Task: estimate the PBEsol result for HfPt6Ge6 [P6/mmm, no. 191] (remark: without LO-TO splitting).
Answer: highest optical phonon frequency at Γ 264 1/cm

Q: What does RPA@r2SCAN give for Hg2BiSbO6 [R-3, no. 148]?
A: The formation energy is -1.0 eV atom⁻¹.

Task: estimate the AM05 result for Pb3SnS4 [C2/m] (C2/m order with 46% unlike pairs) (remark: doubtful: it includes the strain energy of another functional's geometry).
Answer: formation energy -0.5 eV atom⁻¹

Task: estimate the HSE06 result for V2CTe [P63/mmc, no. 194].
Answer: computed energy band gap 0.0 eV

Q: What does PBEsol give for PtNi3Cu3Al [R3m, no. 160]?
A: The N(E) within ~0.2 eV of E_F is 0.587 states/eV per atom.

Task: estimate the HSE06+D3 result for Bi4SeSTe4 [C2/m, no. 12] (C2/m configuration, 100% heteroatomic pairs).
Answer: energy relative to the ordered Pm structure 0.073 meV atom⁻¹

Task: estimate the evGW0@r2SCAN result for MgGa2SnO6 [P-3m1, no. 164].
Answer: computed minimum direct band gap 3.082 eV and median ħω of optical transitions 12.36 eV

Q: What does B3PW91 give for GdSBr [P4/nmm, no. 129]?
A: The computed energy band gap is 1.9 eV.

Q: What does HSE06 give for SbMnSe5 [P21/m, no. 11]?
A: The computed energy band gap is 0.0 eV.

Task: estimate the LDA result for SrO2 [I4/mmm, no. 139] (under 6 GPa pressure).
Answer: hole conductivity effective mass (directional harmonic mean) 2.217 mₑ

Task: estimate the MACE-MPA-0 (machine-learned potential) result for Ti3Rh2Cu2Al [Pmm2, no. 25] ((001)-plane biaxial strain: +1.6%).
Answer: mean atomic volume 15 Å³ per atom

Task: estimate the rev-vdW-DF2 result for SrMg2Cd2 [I4/mmm] (remark: doubtful: it includes the strain energy of another functional's geometry).
Answer: formation energy -0.2 eV atom⁻¹